We ran ωB97M-V/SMD//B3LYP-D4 with 12 explicit outer waters and a learned potential's vibrations on the aqueous conversion of [In(NH3)2(OH)(H2O)3]²⁺ (octahedral, singlet) to [In(NH3)2(OH)(H2O)4]²⁺ (pentagonal bipyramidal, singlet) (balanced by liquid water) (remark: not checked against measurements; unsure by about 10 kJ/mol) and found that its Gibbs energy change under standard-state conditions at 25 °C is 27.0 kJ mol⁻¹.
When the aqueous conversion of [ZrCl(OH)(H2O)6]²⁺ (dodecahedral, singlet) to [ZrCl(OH)(H2O)4]²⁺ (octahedral, singlet) (balanced by liquid water) is calculated with r2SCAN-D4/SMD//B3LYP-D4 with no outer waters (remark: not checked against measurements), the Gibbs energy change under standard-state conditions at 25 °C is 11.1 kJ mol⁻¹.
When the aqueous conversion of [Ga(C3H2O4)(H2O)4]⁺ (octahedral, singlet, ligand bound by 2 carboxyl O) to [Ga(C3H3O4)(OH)(H2O)4]⁺ (octahedral, singlet, ligand bound by 1 carboxyl O, protonated at carboxyl O) (balanced by liquid water; ligand, in any protonation state: malonate) is calculated with r2SCAN-D4/SMD//B3LYP-D4 with no outer waters (remark: not checked against measurements), the Gibbs energy change under standard-state conditions at 25 °C is 12.9 kJ mol⁻¹.
We ran ωB97M-V/SMD//B3LYP-D4 with no outer waters on the aqueous conversion of [Cd(H2O)7]²⁺ (capped trigonal prismatic, singlet) to [Cd(H2O)5]²⁺ (trigonal bipyramidal, singlet) (balanced by liquid water) (remark: not checked against measurements) and found that its Gibbs energy change under standard-state conditions at 25 °C is 10.3 kJ mol⁻¹.
We ran ωB97M-V/SMD//B3LYP-D4 with 12 explicit outer waters and a learned potential's vibrations on the aqueous conversion of [MoO(NH3)(OH)3(H2O)] (octahedral, doublet) to [MoO(NH3)(OH)3] (square pyramidal, doublet) (balanced by liquid water) (remark: not checked against measurements; unsure by about 10 kJ/mol) and found that its Gibbs energy change under standard-state conditions at 25 °C is 16.0 kJ mol⁻¹.
When the aqueous conversion of [MoOF2(OH)(H2O)2] (distorted octahedral, doublet) to [MoOF2(OH)(H2O)] (trigonal bipyramidal, doublet) (balanced by liquid water) is calculated with PBE0-D3(BJ)/SMD//B3LYP-D4 with no outer waters (remark: not checked against measurements; a structure keeps a stray imaginary mode), the Gibbs energy change under standard-state conditions at 25 °C is -3.9 kJ mol⁻¹.
We ran PBE0-D3(BJ)/SMD//B3LYP-D4 with no outer waters on the aqueous conversion of [Y(NH3)(OH)(H2O)6]²⁺ (dodecahedral, singlet) to [Y(NH3)(OH)(H2O)4]²⁺ (octahedral, singlet) (balanced by liquid water) (remark: not checked against measurements) and found that its Gibbs energy change under standard-state conditions at 25 °C is -3.3 kJ mol⁻¹.
We ran LC-ωPBE-D3(BJ)/SMD//B3LYP-D4 with no outer waters on the aqueous conversion of [CrF(OH)3(H2O)2]⁻ (octahedral, quartet) to [CrF(OH)3(H2O)]⁻ (square pyramidal, quartet) (balanced by liquid water) (remark: not checked against measurements) and found that its Gibbs energy change under standard-state conditions at 25 °C is 14.1 kJ mol⁻¹.
We ran ωB97M-V/SMD//B3LYP-D4 with no outer waters on the aqueous conversion of [CuO(H2O)4]⁺ (square pyramidal, triplet) to [Cu(OH)2(H2O)3]⁺ (square pyramidal, singlet) (balanced by liquid water) (remark: not checked against measurements) and found that its Gibbs energy change under standard-state conditions at 25 °C is 19.8 kJ mol⁻¹.
When the aqueous conversion of [MoO3(C9H6NO)(H2O)]⁻ (distorted octahedral, singlet, ligand bound by 1 phenolic O and 1 ring N) to [MoO3(C9H6NO)]⁻ (trigonal bipyramidal, singlet, ligand bound by 1 phenolic O and 1 ring N) (balanced by liquid water; ligand, in any protonation state: 8-hydroxyquinolinate) is calculated with PBE0-D3(BJ)/SMD//B3LYP-D4 with no outer waters (remark: not checked against measurements), the Gibbs energy change under standard-state conditions at 25 °C is -16.2 kJ mol⁻¹.
We ran ωB97M-V/SMD//B3LYP-D4 with no outer waters on the aqueous conversion of [TaO(OH)3(H2O)2] (distorted octahedral, singlet) to [Ta(OH)5(H2O)] (octahedral, singlet) (balanced by liquid water) (remark: not checked against measurements) and found that its Gibbs energy change under standard-state conditions at 25 °C is -6.3 kJ mol⁻¹.
When the aqueous conversion of [Zr(C2H3O2)(OH)(H2O)6]²⁺ (dodecahedral, singlet, ligand bound by 1 carboxyl O) to [Zr(C2H3O2)(OH)(H2O)4]²⁺ (pentagonal bipyramidal, singlet, ligand bound by 2 carboxyl O) (balanced by liquid water; ligand, in any protonation state: acetate) is calculated with r2SCAN-D4/SMD//B3LYP-D4 with no outer waters (remark: not checked against measurements), the Gibbs energy change under standard-state conditions at 25 °C is -15.4 kJ mol⁻¹.
We ran PBE0-D3(BJ)/SMD//B3LYP-D4 with no outer waters on the aqueous conversion of [Zn(C10H12N2O8)]²⁻ (distorted octahedral, singlet, ligand bound by 2 amine N and 4 carboxyl O) to [Zn(C10H12N2O8)(H2O)]²⁻ (octahedral, singlet, ligand bound by 2 amine N and 3 carboxyl O) (balanced by liquid water; ligand, in any protonation state: ethylenediaminetetraacetate) (remark: not checked against measurements) and found that its Gibbs energy change under standard-state conditions at 25 °C is 14.4 kJ mol⁻¹.
When the aqueous conversion of [SbCl3(H2O)] (seesaw, singlet) to [SbCl3(H2O)2] (square pyramidal, singlet) (balanced by liquid water) is calculated with LC-ωPBE-D3(BJ)/SMD//B3LYP-D4 with no outer waters (remark: not checked against measurements), the Gibbs energy change under standard-state conditions at 25 °C is 10.8 kJ mol⁻¹.
When the aqueous conversion of [TiOCl(H2O)4]⁺ (distorted octahedral, singlet) to [TiOCl(H2O)3]⁺ (trigonal bipyramidal, singlet) (balanced by liquid water) is calculated with ωB97M-V/SMD//B3LYP-D4 with no outer waters (remark: not checked against measurements), the Gibbs energy change under standard-state conditions at 25 °C is 16.5 kJ mol⁻¹.
We ran r2SCAN-D4/SMD//B3LYP-D4 with no outer waters on the aqueous conversion of [HfCl4(H2O)2] (octahedral, singlet) to [HfCl4(H2O)3] (pentagonal bipyramidal, singlet) (balanced by liquid water) (remark: not checked against measurements) and found that its Gibbs energy change under standard-state conditions at 25 °C is 15.8 kJ mol⁻¹.
We ran PBE0-D3(BJ)/SMD//B3LYP-D4 with no outer waters on the aqueous conversion of [Ti(C4H6NO4)(OH)3(H2O)] (distorted octahedral, singlet, ligand bound by 1 amine N and 1 carboxyl O, protonated at carboxyl O) to [Ti(C4H5NO4)(OH)2(H2O)] (octahedral, singlet, ligand bound by 1 amine N and 2 carboxyl O) (balanced by liquid water; ligand, in any protonation state: L-aspartate) (remark: not checked against measurements) and found that its Gibbs energy change under standard-state conditions at 25 °C is -20.0 kJ mol⁻¹.
When the aqueous conversion of [Ta(NO2)(OH)4(H2O)] (distorted octahedral, singlet, ligand bound by 1 O) to [Ta(NO2)(OH)4] (octahedral, singlet, ligand bound by 2 O) (balanced by liquid water; ligand, in any protonation state: nitrite) is calculated with ωB97M-V/SMD//B3LYP-D4 with no outer waters (remark: not checked against measurements), the Gibbs energy change under standard-state conditions at 25 °C is 10.5 kJ mol⁻¹.
We ran r2SCAN-D4/SMD//B3LYP-D4 with no outer waters on the aqueous conversion of [Zr(O2)2(H2O)4] (distorted dodecahedral, singlet, ligand bound by 4 O) to [Zr(HO2)(O2)(OH)(H2O)3] (dodecahedral, singlet, ligand bound by 3 O and 1 OH, protonated at coordinated O) (balanced by liquid water; ligand, in any protonation state: peroxide) (remark: not checked against measurements) and found that its Gibbs energy change under standard-state conditions at 25 °C is 3.4 kJ mol⁻¹.
When the aqueous conversion of [Mn(NH3)(OH)(H2O)4]²⁺ (octahedral, quintet) to [Mn(NH3)(OH)(H2O)3]²⁺ (square pyramidal, quintet) (balanced by liquid water) is calculated with LC-ωPBE-D3(BJ)/SMD//B3LYP-D4 with no outer waters (remark: not checked against measurements), the Gibbs energy change under standard-state conditions at 25 °C is 16.3 kJ mol⁻¹.
When the aqueous conversion of [Ca(SO4)(H2O)5] (distorted pentagonal bipyramidal, singlet, ligand bound by 2 sulfuryl O) to [Ca(SO4)(H2O)7] (square antiprismatic, singlet, ligand bound by 1 sulfuryl O) (balanced by liquid water; ligand, in any protonation state: sulfate) is calculated with r2SCAN-D4/SMD//B3LYP-D4 with no outer waters (remark: not checked against measurements), the Gibbs energy change under standard-state conditions at 25 °C is 7.9 kJ mol⁻¹.
When the aqueous conversion of [Zn(C2H2O2S)(H2O)4] (octahedral, singlet, ligand bound by 1 carboxyl O and 1 thiol S) to [Zn(C2H2O2S)(H2O)2] (tetrahedral, singlet, ligand bound by 1 carboxyl O and 1 thiol S) (balanced by liquid water; ligand, in any protonation state: thioglycolate) is calculated with LC-ωPBE-D3(BJ)/SMD//B3LYP-D4 with no outer waters (remark: not checked against measurements), the Gibbs energy change under standard-state conditions at 25 °C is -19.2 kJ mol⁻¹.
When the aqueous conversion of [Bi(H2O2)(OH)(H2O)4]²⁺ (distorted pentagonal pyramidal, singlet, ligand bound by 1 OH, protonated at O and coordinated O) to [Bi(HO2)(H2O)7]²⁺ (dodecahedral, singlet, ligand bound by 1 O, protonated at O) (balanced by liquid water; ligand, in any protonation state: peroxide) is calculated with r2SCAN-D4/SMD//B3LYP-D4 with no outer waters (remark: not checked against measurements), the Gibbs energy change under standard-state conditions at 25 °C is 0.7 kJ mol⁻¹.
We ran LC-ωPBE-D3(BJ)/SMD//B3LYP-D4 with no outer waters on the aqueous conversion of [Nb(O2)2(OH)(H2O)3] (distorted dodecahedral, singlet, ligand bound by 4 O) to [Nb(HO2)(O2)(OH)2(H2O)] (pentagonal bipyramidal, singlet, ligand bound by 3 O and 1 OH, protonated at coordinated O) (balanced by liquid water; ligand, in any protonation state: peroxide) (remark: not checked against measurements) and found that its Gibbs energy change under standard-state conditions at 25 °C is -2.3 kJ mol⁻¹.
When the aqueous conversion of [MoOF2(OH)2]⁻ (distorted trigonal bipyramidal, doublet) to [MoOF2(OH)2(H2O)]⁻ (octahedral, doublet) (balanced by liquid water) is calculated with PBE0-D3(BJ)/SMD//B3LYP-D4 with no outer waters (remark: not checked against measurements), the Gibbs energy change under standard-state conditions at 25 °C is 14.4 kJ mol⁻¹.
When the aqueous conversion of [Fe(C6H5O3)(H2O)4]²⁺ (octahedral, sextet, ligand bound by 1 carbonyl O and 1 phenolic O) to [Fe(C6H6O3)(OH)(H2O)4]²⁺ (octahedral, sextet, ligand bound by 1 phenolic O, protonated at carbonyl O) (balanced by liquid water; ligand, in any protonation state: maltolate) is calculated with r2SCAN-D4/SMD//B3LYP-D4 with no outer waters (remark: not checked against measurements), the Gibbs energy change under standard-state conditions at 25 °C is 25.8 kJ mol⁻¹.
When the aqueous conversion of [Pb(C2H7NO)(H2O)3]²⁺ (square pyramidal, singlet, ligand bound by 1 alcohol OH and 1 amine N, protonated at coordinated alcohol O) to [Pb(C2H7NO)(H2O)2]²⁺ (seesaw, singlet, ligand bound by 1 alcohol OH and 1 amine N, protonated at coordinated alcohol O) (balanced by liquid water; ligand, in any protonation state: ethanolamine) is calculated with ωB97M-V/SMD//B3LYP-D4 with 12 explicit outer waters and a learned potential's vibrations (remark: not checked against measurements; unsure by about 10 kJ/mol; a structure keeps a stray imaginary mode), the Gibbs energy change under standard-state conditions at 25 °C is 15.0 kJ mol⁻¹.
We ran LC-ωPBE-D3(BJ)/SMD//B3LYP-D4 with no outer waters on the aqueous conversion of [Cu(CO3)(H2O)4] (distorted octahedral, doublet, ligand bound by 2 O) to [Cu(CO3)(H2O)2] (square planar, doublet, ligand bound by 2 O) (balanced by liquid water; ligand, in any protonation state: carbonate) (remark: not checked against measurements) and found that its Gibbs energy change under standard-state conditions at 25 °C is -9.0 kJ mol⁻¹.
When the aqueous conversion of [Hf(C6H4O2)(OH)2(H2O)2] (octahedral, singlet, ligand bound by 2 phenolic O) to [Hf(C6H5O2)(OH)3(H2O)2] (octahedral, singlet, ligand bound by 1 phenolic O, protonated at phenolic O) (balanced by liquid water; ligand, in any protonation state: catecholate) is calculated with ωB97M-V/SMD//B3LYP-D4 with 12 explicit outer waters and a learned potential's vibrations (remark: not checked against measurements; unsure by about 10 kJ/mol), the Gibbs energy change under standard-state conditions at 25 °C is 12.0 kJ mol⁻¹.
We ran r2SCAN-D4/SMD//B3LYP-D4 with no outer waters on the aqueous conversion of [Ni(CO3)(H2O)4] (distorted octahedral, triplet, ligand bound by 2 O) to [Ni(CO3)(H2O)5] (octahedral, triplet, ligand bound by 1 O) (balanced by liquid water; ligand, in any protonation state: carbonate) (remark: not checked against measurements) and found that its Gibbs energy change under standard-state conditions at 25 °C is 8.8 kJ mol⁻¹.
When the aqueous conversion of [Hg(H2O)6]²⁺ (octahedral, singlet) to [Hg(H2O)7]²⁺ (capped octahedral, singlet) (balanced by liquid water) is calculated with r2SCAN-D4/SMD//B3LYP-D4 with no outer waters (remark: not checked against measurements), the Gibbs energy change under standard-state conditions at 25 °C is 0.2 kJ mol⁻¹.
When the aqueous conversion of [Cu(HO2)(H2O)4]⁺ (square pyramidal, doublet, ligand bound by 1 O, protonated at O) to [Cu(HO2)(H2O)5]⁺ (octahedral, doublet, ligand bound by 1 O, protonated at O) (balanced by liquid water; ligand, in any protonation state: peroxide) is calculated with LC-ωPBE-D3(BJ)/SMD//B3LYP-D4 with no outer waters (remark: not checked against measurements), the Gibbs energy change under standard-state conditions at 25 °C is 11.8 kJ mol⁻¹.